DFT results

orthorhombic intermetallic V4Mo2MnFe (Pmm2, No. 25) / DFT-HSE06 / computed energy gap 0.00 eV
monoclinic gold tin antimonide Au3Sn2Sb (010) (C2/c, No. 15), 8.5 Å film / DFT-HSE06 / computed energy gap 0.00 eV
orthorhombic CdHg2S2Se (010) (Cmc21, No. 36), 3.6 Å film / PBEsol+D3(BJ) / computed energy gap 1.51 eV
monoclinic AgBr4ClPb2 (100) (C2/m, No. 12), 17.8 Å film / HSE12 / computed energy gap 3.37 eV
tetragonal intermetallic BaMgAg (100) (P4/nmm, No. 129), 4.7 Å film / DFT-HSE06 / computed energy gap 0.00 eV
monoclinic Mg2O8Si3 (C2/m, No. 12) / HISS / computed energy gap 8.62 eV
La2SnO5 (Pbam) / DFT-HSE06 / computed energy gap 3.85 eV
cubic platinum digermanide (110) (Fm-3m, No. 225), 10.6 Å film / TM / computed energy gap 0.00 eV [experimental value: bulk PtGe2 (Pnnm): band gap = 0 eV (metallic, no gap)]
Na3ScF6 (P21/c), (001) surface, 16.2 Å film / DFT-HSE06 / computed energy gap 8.22 eV
tetragonal tungsten arsenide W5As4 (110) (I4/m, No. 87), 6.8 Å film / r2SCAN+SOC / computed energy gap 0.00 eV
ScIrCoIn (F-43m), (110) surface, 4.4 Å film / r2SCAN+SOC / computed energy gap 0.00 eV
monoclinic At2Br (C2, No. 5), 2D form, 4 layers / HSE06+D3(BJ) / computed energy gap 1.59 eV
rhombohedral ordered Cd0.5Hg0.5O (R-3m, No. 166) / DFT-HSE06 / computed energy gap 1.88 eV
rhombohedral BiGeScTe4 (R3m, No. 160), 2D form, 1 layer / DFT-HSE06 / computed energy gap 1.27 eV
La3Al4GaSnO14 (C2) / GW (G₀W₀@r2SCAN) / computed energy gap 6.23 eV
tetragonal intermetallic Pt2ZnGa2 (100) (P4/mbm, No. 127), 3.5 Å film / r2SCAN+SOC / computed energy gap 0.00 eV